Computed values

[RPBE//rev-vdW-DF2] elementary step *SiCl₃N(C(CH₃)(NCH(CH₃)₂))(CH(CH₃)₂) → *iPr-amd + *SiCl₃ on CoSi(100) (Co/Si-terminated), iPr-amd: N,N'-diisopropylacetamidinate (remark: a lower, chelated state may have been missed; only an estimate, as no saddle converged; further bonds break past the saddle; the reactant is unbound in this method, so this means little): barrier height from the adsorbed reactant to the transition state = 1.79 eV
[HSE06//r2SCAN+rVV10] rearranged form of amorphous SiO2 with OH, after adsorbing 0.7 HF per nm², removal of one surface atom as H2O(g), 1.45 nm² cell (remark: not checked against measurements; a rebuilt layer, which a real surface needn't reach; an upper bound; one patch of a glass that a learned potential made): ΔE_rem (minimum over sites found, any ligands supplied by the surface) = 0.87 eV
[HSE06 on r2SCAN geometries] amorphous In-Ga-Zn-O (In:Ga:Zn = 4:1:1), O atom (bonded to 3 In and 1 Ga; 2.61 Å from the defect) at an O vacancy holding two H (charge 0; as two H on metals; the missing O was bonded to 2 In, 1 Ga and 1 Zn; nearest metals Ga at 2.0 Å, In at 2.4 Å, Zn at 2.4 Å, In at 2.5 Å and In at 3.2 Å) (remark: such values missed their lab check; a learned potential made the glass): electric quadrupole coupling constant C_Q of the O-17 nucleus = -1.33 MHz
[r2SCAN + a Boltzmann size-effect model] CrB-type VB, (011)-oriented single crystal, current direction [100], completely diffuse boundary scattering at the surfaces (remark: not checked against measurements; its bulk resistivity comes from a calculation that missed its lab check): resistivity of a 5 nm wide square wire at 295 K = 55.3 μΩ-cm, resistivity of a 10 nm wide square wire at 295 K = 34.3 μΩ-cm, resistivity of a 20 nm wide square wire at 295 K = 23.5 μΩ-cm
[RPBE] aluminum oxide Al₂O₃ (space group R3̄c), corundum phase, under uniaxial tensile stress in the [101̄0] direction: tensile stress (true) at 11.2% extension = 21.8 GPa, tensile stress (true) at 12.5% extension = 20.6 GPa
[r2SCAN meta-GGA] Si substituting for Co at the coincidence interface of Si-terminated CoSi2(111) with β-Si3N4(0001), substituting on the most compressed Co site, one antisite atom per 0.49 nm², matched at 4:1 surface cells, rotated by 0°, Si3N4 strained by -1.2% and -1.2% (remark: not checked against measurements; an idealized interface, with no sites tried inside the Si3N4): impurity segregation energy with respect to a substitutional lattice site in bulk CoSi₂ (negative if bound) = 0.51 eV
[HSE06 hybrid DFT] NaTl intermetallic (space group P6₃/mmc), DFT-r2SCAN optimised crystal structure: ρ₀λ product along a (constant mean free path approximation) = 38.8 ×10⁻¹⁶ Ω m², resistivity–mean free path product for transport along c, constant-λ approximation = 253 ×10⁻¹⁶ Ω m², ρ_0λ from the directionally averaged conductivity in the constant-mean-free-path approximation = 54.1 ×10⁻¹⁶ Ω m²
[RPBE ΔSCF on r2SCAN+rVV10 geometries] Mo(110) with one threefold-site O atom per two top-layer Mo atoms (2×1 periodicity), O atom (bonded to S) of intact adsorbed MeSO3H, coverage 0.89 × 10¹⁴ cm⁻² (remark: not checked against measurements; at best metastable, as a reacted form is lower): core-level O 1s binding-energy shift (relative to O bonded to S in gaseous MeSO3H, after adding the adsorbate-free surface's work function) = -1.16 eV